Simulation summary

| formula | symmetry | case | method | remark | isotropic ²⁷Al HFCC [MHz] | axial part b of the aluminum-27 hyperfine interaction (A∥ = A_iso + 2b) [MHz] |
|---|---|---|---|---|---|---|
| wurtzite aluminium nitride | - | N_i-N_i complex, charge +1, spin 1/2, about C1 symmetry, nucleus: Al with 5 N at 1.78 to 2.28 Å, 2.28 Å from the atom with the most spin | HSE | the isotropic part lacks core polarization | 20.1 | 1.95 |
| θ-Al2O3 | C2/m | Ga on Al's site next to Mg on Al's site, charge 0, spin 1/2, on the Al site with 4 O at a mean 1.77 Å and the Al site with 6 O at a mean 1.93 Å, about C1 symmetry, nucleus: Al with 4 O at 1.73 to 1.82 Å, 1.82 Å from the atom with the most spin | PBEsol on HSE06 geometries | HSE06, which gave the structure, may spread the hole too far; the isotropic part lacks core polarization | -13.9 | 0.58 |